Formula & Space group & Method & Result \\
\hline
Sc-Pt-Zn compound Sc2Pt2Zn3 & C2/m & r²SCAN & calculated electronic band gap 0.00 eV \\
PbGaIO6 & P312 & r²SCAN with spin–orbit coupling & SOC-corrected r2SCAN band gap 2.22 eV \\
strontium indium phosphide (Sr4InP) & C2/c & r²SCAN & indium electric field gradient (Vzz) 9.70 ×10²¹ V/m²; ηQ(In) 0.44; magnitude of the In quadrupole coupling constant 181 MHz; highest nuclear quadrupole resonance frequency of indium 29.7 MHz; phosphorus electric field gradient (Vzz) -3.41 ×10²¹ V/m²; ηQ(P) 0.82 \\
Pu2Br2Cl3 & C2/m & r²SCAN+rVV10 & VB effective density of states at 300 K 1.5e+21 cm⁻³; VB1–VB2 splitting in the spin channel of the VBM 0.00 eV; magnitude of the VBM offset between spin channels 2.83 eV \\
Mg-Ag-In compound Mg5AgIn & P4/mmm & r²SCAN & ⟨ε2^inter⟩ (800–2500 nm) 43 \\
yttrium germanide (Y2Ge9) & Pmmn & r²SCAN & mean Y Bader volume 16.3 Å³; mean Ge Bader volume 21.7 Å³ \\
AmRb2P4O12 & I-4 & r²SCAN & μ_Am 6.35 μ_B \\
barium rhodium silicide (Ba2Rh4Si5) & Cmcm & r²SCAN & average Bader charge of Ba 1.22 e; average Bader charge of Rh -1.06 e; average Bader charge of Si 0.36 e \\
Hf-V-Ir-Al compound HfVIrAl & F-43m & r²SCAN & saturation magnetization 0.55 T \\
Mg6IrZn & I4/mmm & r²SCAN & average Bader charge of Mg 0.90 e; average Bader charge of Ir -4.10 e; average Bader charge of Zn -1.27 e \\
yttrium nickel telluride (YNi2Te3) & P21/m & r²SCAN & average Bader charge of Y 1.74 e; average Bader charge of Ni -0.10 e; average Bader charge of Te -0.52 e \\
lead chromium plutonium oxide (PbCrPuO6) & P-31c & r²SCAN+U & average Bader charge of Pb 1.57 e; average Bader charge of Cr 1.90 e; average Bader charge of Pu 2.71 e; average Bader charge of O -1.03 e \\